Computed values

amorphous-phase InGaZnO4, O atom (bonded to 2 In, 1 Ga and 1 Zn; 3.11 Å from the defect) at an O vacancy holding one H (charge +1; as H on metal; the missing O was bonded to 1 In and 3 Ga; nearest metals Ga at 2.0 Å, Ga at 2.3 Å, Ga at 2.4 Å, In at 2.5 Å and Ga at 3.7 Å) by HSE06 on r2SCAN geometries (remark: such values missed their lab check; a learned potential made the glass) → nuclear quadrupole coupling constant C_Q of ¹⁷O 2.93 MHz